First-principles data

According to DFT (PBE), In<sub>2</sub>Ni<sub>4</sub>MnSc (R-3m) (-1.5% biaxial strain in the (0001) plane) has a cell volume per atom of 14.4 A^3/atom.

At the DFT (PBE) level, MgCd3O4 (Pm-3m) shows a D<sub>calc</sub> of 6.840 g/cm3, an avg. NN distance r<sub>NN</sub> of 2.346 Å, a lattice constant a of 4.692 Å and an average distance from the Mg site to its 6 nearest neighbors of 2.346 Å.

At the r2SCAN meta-GGA level, W<sub>4</sub>K<sub>3</sub>O<sub>12</sub> (Im-3m) (-1% uniaxial strain along [001]) shows an average DOS within approximately ±0.4 eV of the Fermi level of 0.173 states/eV per atom.

At the SevenNet-0 (machine-learned potential) level, Mg3O2Te (P-3m1) (remark: doubtful: it relaxed to a cell whose proportions differ from the given one's by over 8%; without LO-TO splitting) shows a highest-frequency Γ mode without LO–TO splitting of 392 1/cm.

At the DFT (PBEsol) level, B<sub>3</sub>N<sub>2</sub>As (Imm2) shows a formation energy of -0.35 eV/atom.

At the DFT (PBE) level, Ti2TaNbRu4 (Pmmm) shows a formation energy of -0.51 eV/atom.

According to r2SCAN meta-GGA, manganese(II) aluminate spinel (-0.8% biaxial strain in the (001) plane) has a largest single-site spin moment (m<sub>max</sub>) of 4.436 Bohr magnetons, a strain-induced change in total energy of 1.107 meV per atom and a mean in-plane stress (negative in compression) of -2.086 GPa. Experimentally, unstrained MnAl2O4 (spinel, Fd-3m) has an ordered moment of 3.7 μB (for Mn, neutron diffraction).

At the HSE06@PBE level, BiNbLi<sub>2</sub>O<sub>6</sub> (R-3) (+1.5% biaxial strain in the (0001) plane) shows a calculated lowest direct bandgap of 2.860 eV.